AlP3O9 [No. 165] by r2SCAN => in-plane (ab) electron effective mass 0.51 m_e, me* along c 0.60 m_e
C12H6N4 [No. 2] by r2SCAN+rVV10 => me* (DOS) 3.2 m_e, electron effective density of states (Nc) at 300 K 1.4e+20 per cm³, energy offset of the second conduction band from the first 0.90 eV, hole effective mass mh* 2.0 m_e, density of states effective mass of holes 6.6 m_e, effective DOS Nv (T = 300 K) 4.2e+20 per cm³